In-Ga-O in the amorphous phase (In:Ga at. ratio 3:1), O atom (neighbours In at 2.15 Å (which has 5 O), In at 2.20 Å (4 O), In at 2.22 Å (6 O), In at 2.40 Å (6 O); 3.27 Å from the defect) at an O vacancy holding one H (charge 0; as H on metal; the missing O was bonded to 2 In and 1 Ga; nearest metals In at 2.0 Å, Ga at 2.2 Å, Ga at 2.9 Å, In at 3.3 Å and In at 3.6 Å)
functional: LAK on r2SCAN geometries
remark: not checked against measurements; a learned potential made the glass; it may ionize in a larger cell; this form is never the stable one in HSE06
isotropic ¹⁷O hyperfine coupling: -106 MHz
principal ¹⁷O hyperfine value (smallest in size): -96.0 MHz
principal ¹⁷O hyperfine value (middle in size): -96.0 MHz
principal ¹⁷O hyperfine value (largest in size): -124 MHz

Ga-Zn-O in the amorphous phase (Ga:Zn at. ratio 1:2), O atom (neighbours Ga at 1.93 Å (which has 4 O), Ga at 1.93 Å (4 O), Zn at 2.08 Å (3 O), Zn at 2.23 Å (4 O); 4.88 Å from the defect) at an O vacancy holding one H (charge 0; as H on metal; the missing O was bonded to 1 Ga and 3 Zn; nearest metals Ga at 1.7 Å, Zn at 2.0 Å, Zn at 2.8 Å, Zn at 3.1 Å and Ga at 3.5 Å)
functional: LAK on r2SCAN geometries
remark: not checked against measurements; a learned potential made the glass; the structure isn't a minimum in HSE06; it may ionize in a larger cell; this form is never the stable one in HSE06
isotropic ¹⁷O hyperfine coupling: -98.0 MHz
principal ¹⁷O hyperfine value (smallest in size): -91.0 MHz
principal ¹⁷O hyperfine value (middle in size): -91.0 MHz
principal ¹⁷O hyperfine value (largest in size): -111 MHz

amorphous InGaZnO4 with a low mass density of 5.24 g cm⁻³, O atom (neighbours In at 2.11 Å (which has 4 O), In at 2.14 Å (4 O), In at 2.20 Å (5 O), In at 2.32 Å (6 O); 3.58 Å from the defect) at an O vacancy with one H 4.1 Å away (charge 0; as H on metal; the missing O was bonded to 2 In and 1 Zn; the metals nearest to the vacant site are In at 1.8 Å, In at 1.9 Å, Zn at 2.2 Å, Zn at 2.5 Å and In at 3.5 Å)
functional: LAK on r2SCAN geometries
remark: not checked against measurements; a learned potential made the glass; this form is never the stable one in HSE06
isotropic ¹⁷O hyperfine coupling: -38.9 MHz
principal ¹⁷O hyperfine value (smallest in size): -31.0 MHz
principal ¹⁷O hyperfine value (middle in size): -31.1 MHz
principal ¹⁷O hyperfine value (largest in size): -54.6 MHz

amorphous indium gallium zinc oxide with an atomic ratio of In:Ga:Zn = 4:1:1, O atom (neighbours Ga at 1.83 Å (which has 2 O), In at 2.07 Å (5 O), In at 2.08 Å (5 O); 2.58 Å from the defect) at an O vacancy holding one H (charge 0; as H on metal; the missing O was bonded to 3 In; nearest metals Ga at 2.0 Å, In at 2.3 Å, In at 2.3 Å, In at 2.6 Å and In at 3.7 Å)
functional: LAK on r2SCAN geometries
remark: not checked against measurements; a learned potential made the glass; the structure isn't a minimum in HSE06; it may ionize in a larger cell; this form is never the stable one in HSE06
isotropic ¹⁷O hyperfine coupling: -28.6 MHz
principal ¹⁷O hyperfine value (smallest in size): -16.1 MHz
principal ¹⁷O hyperfine value (middle in size): -16.6 MHz
principal ¹⁷O hyperfine value (largest in size): -53.1 MHz

In-Zn-O in the amorphous phase (In:Zn at. ratio 1:5), O atom (neighbours Zn at 1.89 Å (which has 3 O), Zn at 1.97 Å (4 O), Zn at 2.01 Å (4 O), In at 2.23 Å (4 O); 3.37 Å from the defect) at an O vacancy holding one H (charge 0; as H on metal; the missing O was bonded to 3 In; nearest metals In at 2.1 Å, In at 2.2 Å, In at 2.8 Å, In at 3.5 Å and Zn at 3.6 Å)
functional: r²SCAN
remark: not checked against measurements; a learned potential made the glass; it may ionize in a larger cell; this form is never the stable one in HSE06
isotropic ¹⁷O hyperfine coupling: -75.0 MHz
principal ¹⁷O hyperfine value (smallest in size): -64.0 MHz
principal ¹⁷O hyperfine value (middle in size): -65.0 MHz
principal ¹⁷O hyperfine value (largest in size): -97.0 MHz

In-Ga-O in the amorphous phase (In:Ga at. ratio 1:2), O atom (neighbours Ga at 1.85 Å (which has 4 O), Ga at 1.89 Å (4 O), Ga at 1.99 Å (4 O); 2.43 Å from the defect) at an O vacancy holding one H (charge 0; as H on metal; the missing O was bonded to 3 Ga; nearest metals Ga at 1.6 Å, Ga at 1.9 Å, Ga at 2.3 Å, In at 3.3 Å and In at 3.7 Å)
functional: HSE06 on r2SCAN geometries
remark: not checked against measurements; a learned potential made the glass; it may ionize in a larger cell; this form is never the stable one in HSE06
isotropic ¹⁷O hyperfine coupling: -92.0 MHz
principal ¹⁷O hyperfine value (smallest in size): -84.0 MHz
principal ¹⁷O hyperfine value (middle in size): -85.0 MHz
principal ¹⁷O hyperfine value (largest in size): -106 MHz

amorphous In-Ga-Zn oxide (In:Ga:Zn = 3:2:1), O atom (neighbours Ga at 1.85 Å (which has 3 O), Zn at 2.00 Å (4 O), Zn at 2.03 Å (4 O), In at 2.34 Å (6 O); 2.34 Å from the defect) at an O vacancy with one H 3.3 Å away (charge 0; as H on metal; the missing O was bonded to 1 Ga and 3 Zn; the metals nearest to the vacant site are Ga at 1.7 Å, In at 1.9 Å, Zn at 2.2 Å, Ga at 3.3 Å and In at 3.8 Å)
functional: HSE06 on r2SCAN geometries
remark: not checked against measurements; a learned potential made the glass; this form is never the stable one in HSE06
isotropic ¹⁷O hyperfine coupling: -48.5 MHz
principal ¹⁷O hyperfine value (smallest in size): -32.1 MHz
principal ¹⁷O hyperfine value (middle in size): -32.2 MHz
principal ¹⁷O hyperfine value (largest in size): -81.3 MHz

amorphous In-Ga-Zn oxide (In:Ga:Zn = 5:1:6), O atom (neighbours In at 2.12 Å (which has 4 O), In at 2.26 Å (4 O), In at 2.30 Å (6 O), In at 2.43 Å (6 O); 2.53 Å from the defect) at an O vacancy holding one H (charge 0; as H on metal; the missing O was bonded to 2 In and 2 Zn; nearest metals Zn at 1.9 Å, In at 2.0 Å, In at 2.0 Å, Zn at 2.3 Å and Zn at 3.1 Å)
functional: r²SCAN
remark: not checked against measurements; a learned potential made the glass; it may ionize in a larger cell; this form is never the stable one in HSE06
isotropic ¹⁷O hyperfine coupling: -39.1 MHz
principal ¹⁷O hyperfine value (smallest in size): -28.7 MHz
principal ¹⁷O hyperfine value (middle in size): -28.8 MHz
principal ¹⁷O hyperfine value (largest in size): -59.8 MHz

amorphous indium gallium zinc oxide with an atomic ratio of In:Ga:Zn = 1:3:2, O atom (neighbours Ga at 1.85 Å (which has 4 O), Ga at 1.90 Å (3 O), In at 2.16 Å (5 O), Zn at 2.40 Å (5 O); 3.81 Å from the defect) at an O vacancy holding one H (charge 0; as H on metal; the missing O was bonded to 2 Ga and 1 Zn; nearest metals Ga at 2.0 Å, Zn at 2.0 Å, Ga at 2.1 Å, Ga at 3.4 Å and Zn at 3.9 Å)
functional: HSE06 on r2SCAN geometries
remark: not checked against measurements; a learned potential made the glass; this form is never the stable one in HSE06
isotropic ¹⁷O hyperfine coupling: -60.6 MHz
principal ¹⁷O hyperfine value (smallest in size): -50.6 MHz
principal ¹⁷O hyperfine value (middle in size): -51.2 MHz
principal ¹⁷O hyperfine value (largest in size): -79.9 MHz

amorphous indium gallium zinc oxide with an atomic ratio of In:Ga:Zn = 1:4:1, O atom (neighbours Ga at 1.86 Å (which has 3 O), Zn at 2.00 Å (4 O), Zn at 2.05 Å (5 O), In at 2.13 Å (5 O); 3.58 Å from the defect) at an O vacancy holding one H (charge 0; as H on metal; the missing O was bonded to 1 In and 2 Ga; nearest metals Ga at 1.7 Å, Ga at 1.9 Å, In at 2.4 Å, Ga at 3.4 Å and Zn at 3.5 Å)
functional: r²SCAN
remark: not checked against measurements; a learned potential made the glass; it may ionize in a larger cell; this form is never the stable one in HSE06
isotropic ¹⁷O hyperfine coupling: -73.3 MHz
principal ¹⁷O hyperfine value (smallest in size): -64.3 MHz
principal ¹⁷O hyperfine value (middle in size): -64.7 MHz
principal ¹⁷O hyperfine value (largest in size): -90.9 MHz

amorphous In-Ga-Zn oxide (In:Ga:Zn = 1:2:1), O atom (neighbours Ga at 1.85 Å (which has 3 O), Ga at 1.91 Å (4 O), Ga at 2.04 Å (5 O); 2.05 Å from the defect) at an O vacancy with one H 2.0 Å away (charge 0; as H on metal; the missing O was bonded to 2 Ga and 1 Zn; the metals nearest to the vacant site are Ga at 1.6 Å, Zn at 2.1 Å, Ga at 2.3 Å, Ga at 3.1 Å and Zn at 3.1 Å)
functional: r²SCAN
remark: not checked against measurements; a learned potential made the glass; this form is never the stable one in HSE06
isotropic ¹⁷O hyperfine coupling: -35.2 MHz
principal ¹⁷O hyperfine value (smallest in size): -26.3 MHz
principal ¹⁷O hyperfine value (middle in size): -26.8 MHz
principal ¹⁷O hyperfine value (largest in size): -52.5 MHz

amorphous In-Ga-Zn oxide (In:Ga:Zn = 1:3:6), O atom (neighbours Zn at 1.90 Å (which has 2 O), In at 2.07 Å (5 O), In at 2.13 Å (5 O); 3.03 Å from the defect) at an O vacancy holding one H (charge 0; as H on metal; the missing O was bonded to 1 Ga and 3 Zn; nearest metals Zn at 1.5 Å, Zn at 1.9 Å, Zn at 2.3 Å, Ga at 2.5 Å and In at 3.6 Å)
functional: HSE06 on r2SCAN geometries
remark: not checked against measurements; a learned potential made the glass; it may ionize in a larger cell; this form is never the stable one in HSE06
isotropic ¹⁷O hyperfine coupling: -52.9 MHz
principal ¹⁷O hyperfine value (smallest in size): -44.8 MHz
principal ¹⁷O hyperfine value (middle in size): -45.3 MHz
principal ¹⁷O hyperfine value (largest in size): -68.7 MHz

Ga-Zn-O in the amorphous phase (Ga:Zn at. ratio 5:1), O atom (neighbours Ga at 1.87 Å (which has 4 O), Ga at 1.95 Å (5 O), Ga at 2.00 Å (4 O); 1.79 Å from the defect) at an O vacancy with one H 2.9 Å away (charge 0; as H on metal; the missing O was bonded to 3 Ga; the metals nearest to the vacant site are Ga at 1.7 Å, Ga at 1.8 Å, Ga at 2.2 Å, Ga at 3.4 Å and Ga at 3.4 Å)
functional: r²SCAN
remark: not checked against measurements; a learned potential made the glass; this form is never the stable one in HSE06
isotropic ¹⁷O hyperfine coupling: -70.0 MHz
principal ¹⁷O hyperfine value (smallest in size): -56.3 MHz
principal ¹⁷O hyperfine value (middle in size): -57.1 MHz
principal ¹⁷O hyperfine value (largest in size): -96.6 MHz

amorphous indium gallium zinc oxide with an atomic ratio of In:Ga:Zn = 1:1:2, O atom (neighbours In at 2.12 Å (which has 4 O), In at 2.16 Å (5 O), In at 2.32 Å (5 O), In at 2.40 Å (6 O); 2.87 Å from the defect) at an O vacancy with one H 4.3 Å away (charge 0; as H on metal; the missing O was bonded to 2 In and 2 Zn; the metals nearest to the vacant site are Zn at 1.9 Å, In at 2.1 Å, Zn at 2.2 Å, Zn at 2.6 Å and Zn at 3.2 Å)
functional: r²SCAN
remark: not checked against measurements; a learned potential made the glass; it may ionize in a larger cell; this form is never the stable one in HSE06
isotropic ¹⁷O hyperfine coupling: -47.6 MHz
principal ¹⁷O hyperfine value (smallest in size): -39.9 MHz
principal ¹⁷O hyperfine value (middle in size): -40.0 MHz
principal ¹⁷O hyperfine value (largest in size): -62.9 MHz

Ga-Zn-O in the amorphous phase (Ga:Zn at. ratio 2:1), O atom (neighbours Ga at 1.87 Å (which has 4 O), Ga at 1.94 Å (3 O), Zn at 1.94 Å (3 O); 2.87 Å from the defect) at an O vacancy (charge +1; the missing O was bonded to 2 Ga and 1 Zn; nearest metals Ga at 1.9 Å, Zn at 2.5 Å, Zn at 2.9 Å, Ga at 3.2 Å and Ga at 3.5 Å)
functional: r²SCAN
remark: not checked against measurements; a learned potential made the glass; this form is never the stable one in HSE06
isotropic ¹⁷O hyperfine coupling: -156 MHz
principal ¹⁷O hyperfine value (smallest in size): -145 MHz
principal ¹⁷O hyperfine value (middle in size): -146 MHz
principal ¹⁷O hyperfine value (largest in size): -177 MHz

amorphous indium gallium zinc oxide with an atomic ratio of In:Ga:Zn = 2:1:2, O atom (neighbours In at 2.12 Å (which has 5 O), In at 2.13 Å (5 O), In at 2.27 Å (4 O); 4.45 Å from the defect) at an O vacancy holding one H (charge 0; as H on metal; the missing O was bonded to 1 In and 3 Zn; nearest metals Zn at 1.8 Å, Zn at 2.3 Å, Zn at 2.3 Å, In at 3.1 Å and Zn at 3.6 Å)
functional: LAK on r2SCAN geometries
remark: not checked against measurements; a learned potential made the glass; this form is never the stable one in HSE06
isotropic ¹⁷O hyperfine coupling: -66.8 MHz
principal ¹⁷O hyperfine value (smallest in size): -54.4 MHz
principal ¹⁷O hyperfine value (middle in size): -54.5 MHz
principal ¹⁷O hyperfine value (largest in size): -91.4 MHz